Simulation summary

crystal & symmetry & method & result \\
\hline
CdSiMoO6 & #149 & PET-MAD-S 1.6 (machine-learned potential) & shear modulus (Hill average) 55.75 GPa; Young's modulus (Hill average) 148.6 GPa; elastic constant C11 321.0 GPa; elastic constant C12 170.6 GPa; elastic constant C13 79.70 GPa; elastic constant C33 158.6 GPa \\
SnSi2Ge3 & Imm2 & GFN1-xTB (tight binding) & shear modulus (Hill average) 33.68 GPa; Young's modulus (Hill average) 87.85 GPa; Poisson's ratio (Hill average) 0.304; Vickers hardness (empirical estimate) 5.085 GPa; longitudinal speed of sound in a polycrystal 5.187 km/s; transverse speed of sound in a polycrystal 2.751 km/s \\